Calculated properties

Ni4FeGa5 (No. 123)
functional: MGGAC
density of states within about 0.2 eV of the Fermi level: 0.394 states/eV per atom